First-principles data

At the transition-state theory on optB88-vdW//r2SCAN+rVV10 level, the reaction O-H* + SiMe2(tBu)(NMe2) → O-SiMe2(tBu)* + HNMe2 (SiMe2(tBu)(NMe2) = (tert-butyl)(dimethylamino)dimethylsilane) on amorphous SiO2 with 4.1 OH per nm² (1.45 nm² cell, gas at 10 Pa) (remark: r2SCAN+rVV10 missed its lab check on sticking probabilities; a lower path may exist; one patch of a glass that a learned potential made; the slab has a lower form) shows a Arrhenius activation energy of the reaction from the adsorbed state (250 °C) of 0.79 eV, a log10 of the rate constant of the reaction from the adsorbed state in s⁻¹ (250 °C) of 4.4, a log10 of the reverse rate constant in s⁻¹ (250 °C) of -1.3 and a log10 of the reaction probability per collision (250 °C) of -3.5.